{"compound": "wz-AlN:Mg,Hf with 8.33% Mg and 8.33% Hf as percentages of all cation sites", "system": "stress-free, one quasi-random Al40Mg4Hf4N48 cell", "method": "DFT-r2SCAN", "remark": "the same calculation in r2SCAN+rVV10 missed its lab check", "kt2 (electromechanical coupling) [%]": 10.5}
{"compound": "wurtzite GaN with Er on 50% of the cation sites", "system": "stress-free, one quasi-random Ga24Er24N48 cell", "method": "DFT-HSE06", "remark": "not checked against measurements", "kt2 (electromechanical coupling) [%]": 20.0}
{"compound": "wurtzite AlN with Mg on 16.7% of the cation sites and Ti on 16.7% of the cation sites", "system": "(0001) film at -2% biaxial strain, one quasi-random Al32Mg8Ti8N48 cell", "method": "DFT-PBEsol", "remark": "the same calculation in r2SCAN+rVV10 missed its lab check", "kt2 (electromechanical coupling) [%]": 6.0}
{"compound": "wurtzite GaN with Ca on 12.5% of the cation sites and Sn on 12.5% of the cation sites", "system": "stress-free, one quasi-random Ga36Ca6Sn6N48 cell", "method": "DFT-r2SCAN", "remark": "not checked against measurements", "kt2 (electromechanical coupling) [%]": 3.3}
{"compound": "wz-AlN:Zn,Si with 16.7% Zn and 16.7% Si as percentages of all cation sites", "system": "(0001) film at +1% biaxial strain, one quasi-random Al32Zn8Si8N48 cell", "method": "DFT-r2SCAN", "remark": "the same calculation in r2SCAN+rVV10 missed its lab check", "kt2 (electromechanical coupling) [%]": 5.1}
{"compound": "wurtzite AlN alloyed with Sc at 25% of the cation sites", "system": "(0001) film at -3% biaxial strain, one quasi-random Al36Sc12N48 cell", "method": "DFT (LDA)", "remark": "the same calculation in r2SCAN+rVV10 missed its lab check", "kt2 (electromechanical coupling) [%]": 7.0}
{"compound": "wurtzite Ga0.75Sc0.25N alloyed with B at 12.5% of the cation sites", "system": "stress-free, one quasi-random Ga30Sc12B6N48 cell", "method": "DFT-r2SCAN", "remark": "not checked against measurements", "kt2 (electromechanical coupling) [%]": 11.4}
{"compound": "wurtzite Ga0.75Sc0.25N alloyed with Gd at 8.33% of the cation sites", "system": "stress-free, one quasi-random Ga32Sc12Gd4N48 cell", "method": "DFT-r2SCAN", "remark": "not checked against measurements", "kt2 (electromechanical coupling) [%]": 10.0}
{"compound": "wurtzite AlN doped with Zr (6.25% of cation sites), charge-compensated by cation vacancies (2.08% of cation sites)", "system": "(0001) film at -3% biaxial strain, one quasi-random Al44Zr3N48 cell", "method": "DFT-PBEsol", "remark": "the same calculation in r2SCAN+rVV10 missed its lab check", "kt2 (electromechanical coupling) [%]": 10.6}
{"compound": "wurtzite AlN with Lu on 16.7% of the cation sites", "system": "stress-free, one quasi-random Al40Lu8N48 cell", "method": "DFT-r2SCAN", "remark": "the same calculation in r2SCAN+rVV10 missed its lab check", "kt2 (electromechanical coupling) [%]": 10.4}
{"compound": "wz-GaN:Mg,Nb with 8.33% Mg and 4.17% Nb as percentages of all cation sites", "system": "stress-free, one quasi-random Ga42Mg4Nb2N48 cell", "method": "DFT-HSE06", "remark": "not checked against measurements", "kt2 (electromechanical coupling) [%]": 2.3}
{"compound": "wurtzite AlN:O with 6.25% anion-site substitution and 2.08% of cation sites vacant for charge compensation", "system": "(0001) film at -3% biaxial strain, Al47N45O3 cell", "method": "DFT (LDA)", "remark": "the same calculation in r2SCAN+rVV10 missed its lab check", "kt2 (electromechanical coupling) [%]": 3.4}